Within full matrix elements in PBEsol, on HSE06's bands, WMoS4 (space group Pmma) (carriers: holes) is found to have a hole mobility calculated with full matrix elements of 11 cm² V⁻¹ s⁻¹.
zinc-blende BAs was studied in full matrix elements in PBEsol, on HSE06's bands, where its hole mobility calculated with full matrix elements equals 2400 cm² V⁻¹ s⁻¹.